Calculated properties

- SiH2Cl2 on bare beta-Mo2N(001), coverage 0.69 per nm², reacted: split into SiH (on Mo), H (on Mo) and 2 × Cl (on Mo), 1 Si-H and 2 Si-Cl bonds opened: r2SCAN+rVV10 (remark: this method missed its lab check; the surface is metastable, as it has a lower form; other products may be lower) reactive chemisorption energy, gas-phase reference (negative = exothermic) -4.44 eV